Simulation summary

Crystal	Functional	Volume [Å³ per atom]
pseudobrookite-type TiSc2O5	PET-OMat-S (machine-learned potential)	12.8